Simulation summary

Within DFT (r2SCAN), TiSnO$_{4}$ (Cmmm, no. 65) is found to have a crystallographic density D$_{x}$ of 5.66 g/cm3 and an energy above the lowest-energy combination of other phases of 24 meV/atom. Cd$_{3}$TeSe$_{2}$ (Cc, no. 9) was studied in r²SCAN+rVV10, where its calculated band gap equals 0.99 eV.